DFT results

Calculations on Hf5Ru6Sn in Immm with r2SCAN yield an absorptive part of the interband relative permittivity at 0.5 eV of 21, an absorptive part of the interband relative permittivity at 0.75 eV of 22, an absorptive part of the interband relative permittivity at 1 eV of 24, an absorptive part of the interband relative permittivity at 1.25 eV of 31, an absorptive part of the interband relative permittivity at 1.5 eV of 30 and an absorptive part of the interband relative permittivity at 2 eV of 20.
Calculations on orthorhombic Co3Fe5 in Immm, no. 71 with r2SCAN yield an absorptive part of the interband relative permittivity at 3 eV of 19 and an absorptive part of the interband relative permittivity at 5 eV of 4.8.
Calculations on tetragonal CaPd9Ti2 in P4/mmm, no. 123 with r2SCAN yield an absorptive part of the interband relative permittivity at 3 eV of 23 and an absorptive part of the interband relative permittivity at 5 eV of 6.7.
Calculations on tetragonal Al4BaMg8 in I4/mmm, no. 139 with r2SCAN yield an absorptive part of the interband relative permittivity at 0.5 eV of 100, an absorptive part of the interband relative permittivity at 0.75 eV of 78, an absorptive part of the interband relative permittivity at 1 eV of 60, an absorptive part of the interband relative permittivity at 1.25 eV of 49, an absorptive part of the interband relative permittivity at 1.5 eV of 40 and an absorptive part of the interband relative permittivity at 2 eV of 23.
Calculations on trigonal BSi6V10 in P-31m, no. 162 with r2SCAN yield an absorptive part of the interband relative permittivity at 3 eV of 13 and an absorptive part of the interband relative permittivity at 5 eV of 8.7.
Calculations on HfGa2Al8 in Immm with r2SCAN yield an absorptive part of the interband relative permittivity at 0.5 eV of 111, an absorptive part of the interband relative permittivity at 0.75 eV of 94, an absorptive part of the interband relative permittivity at 1 eV of 64, an absorptive part of the interband relative permittivity at 1.25 eV of 51, an absorptive part of the interband relative permittivity at 1.5 eV of 43 and an absorptive part of the interband relative permittivity at 2 eV of 35.
Calculations on Ca2ZnSn3 in P63/mmc with r2SCAN yield an absorptive part of the interband relative permittivity at 3 eV of 21 and an absorptive part of the interband relative permittivity at 5 eV of 6.3.
Calculations on monoclinic AgLa2Pt in P2_1/m, no. 11 with r2SCAN yield an absorptive part of the interband relative permittivity at 3 eV of 7.4 and an absorptive part of the interband relative permittivity at 5 eV of 5.9.
With r2SCAN, we obtain for CrRhPt2 in I4/mmm an absorptive part of the interband relative permittivity at 0.5 eV of 116, an absorptive part of the interband relative permittivity at 0.75 eV of 78, an absorptive part of the interband relative permittivity at 1 eV of 58, an absorptive part of the interband relative permittivity at 1.25 eV of 51, an absorptive part of the interband relative permittivity at 1.5 eV of 41 and an absorptive part of the interband relative permittivity at 2 eV of 25.
Calculations on tetragonal B2CCaPt2 in I4/mmm, no. 139 with r2SCAN yield an absorptive part of the interband relative permittivity at 0.5 eV of 35, an absorptive part of the interband relative permittivity at 0.75 eV of 19, an absorptive part of the interband relative permittivity at 1 eV of 18, an absorptive part of the interband relative permittivity at 1.25 eV of 18, an absorptive part of the interband relative permittivity at 1.5 eV of 20 and an absorptive part of the interband relative permittivity at 2 eV of 17.
With r2SCAN, we obtain for ScIr2Al in P4/mmm an absorptive part of the interband relative permittivity at 0.5 eV of 47, an absorptive part of the interband relative permittivity at 0.75 eV of 44, an absorptive part of the interband relative permittivity at 1 eV of 44, an absorptive part of the interband relative permittivity at 1.25 eV of 34, an absorptive part of the interband relative permittivity at 1.5 eV of 26 and an absorptive part of the interband relative permittivity at 2 eV of 16.
Calculations on tetragonal CuGaPPd4 in P4/mmm, no. 123 with r2SCAN yield an absorptive part of the interband relative permittivity at 3 eV of 10 and an absorptive part of the interband relative permittivity at 5 eV of 6.5.
With r2SCAN, we obtain for hexagonal Al3AuSi2Zr3 in P-62m, no. 189 an absorptive part of the interband relative permittivity at 0.5 eV of 62, an absorptive part of the interband relative permittivity at 0.75 eV of 39, an absorptive part of the interband relative permittivity at 1 eV of 35, an absorptive part of the interband relative permittivity at 1.25 eV of 35, an absorptive part of the interband relative permittivity at 1.5 eV of 31 and an absorptive part of the interband relative permittivity at 2 eV of 24.
With r2SCAN, we obtain for SrLaAu2 in P4/mmm an absorptive part of the interband relative permittivity at 3 eV of 2.5 and an absorptive part of the interband relative permittivity at 5 eV of 5.9.
With r2SCAN, we obtain for hexagonal AgC2GaNb4 in P-6m2, no. 187 an absorptive part of the interband relative permittivity at 3 eV of 16 and an absorptive part of the interband relative permittivity at 5 eV of 10.
Calculations on tetragonal LaNiOP in P4/nmm, no. 129 with r2SCAN yield an absorptive part of the interband relative permittivity at 0.5 eV of 1.5, an absorptive part of the interband relative permittivity at 0.75 eV of 0.40, an absorptive part of the interband relative permittivity at 1 eV of 0.47, an absorptive part of the interband relative permittivity at 1.25 eV of 0.82, an absorptive part of the interband relative permittivity at 1.5 eV of 5.0 and an absorptive part of the interband relative permittivity at 2 eV of 4.4.